Calculated properties

NaLaSeS in C2/m was studied in mBEEF, where its cell volume per atom equals 26.8 Å³/atom.

RbBe4As3 in P4/mmm was studied in DFT (PBEsol) (remark: doubtful), where its direction-averaged optical dielectric constant equals 9.019 and its directionally averaged long-wavelength refractive index equals 3.003.

Within GFN1-xTB (tight binding), SnGeSi₄ in I-4m2 is found to have a Voigt–Reuss–Hill shear modulus of 32.62 GPa, a Hill-averaged Young's modulus of 85.97 GPa, an elastic stiffness constant C11 of 129.8 GPa, an elastic stiffness constant C12 of 43.84 GPa, an elastic stiffness constant C13 of 63.12 GPa and an elastic stiffness constant C33 of 108.0 GPa.

Within r2SCAN meta-GGA, MgZrPdCu in F-43m is found to have a cell volume per atom of 16.8 Å³/atom.

Within DFT (PBEsol), Ba₂CuZn in R3m is found to have a ΘD (elastic) of 117.6 K.

SnGeO₄ in P2/c was studied in DFT (PBEsol), where its cell volume per atom equals 10.5 Å³/atom.

GaAsO₄ in Cmmm was studied in HSE06 hybrid DFT (remark: doubtful: two programs disagree under PBEsol), where its theoretical band gap equals 2.97 eV.

CaSn₂Br₆ in R-3m was studied in r2SCAN+rVV10, where its average electron effective mass equals 0.44 m₀.

SnGe12Si3 in P3m1 (+1.5% biaxial strain in the (0001) plane) was studied in HISS, where its cell volume per atom equals 23.2 Å³/atom.

MgTe in F-43m (+0.8% biaxial strain in the (001) plane) was studied in DFT (PBEsol), where its directionally averaged long-wavelength refractive index equals 2.363 and its linear birefringence (e-ray index minus o-ray index) equals -0.007.

Within optPBE-vdW, TaAu₃Al₂ in P4/mmm is found to have an enthalpy of formation of -0.20 eV per atom.

Within SevenNet-l3i5 (machine-learned potential), Lu2In2S in R-3m is found to have a bulk modulus of 49 GPa.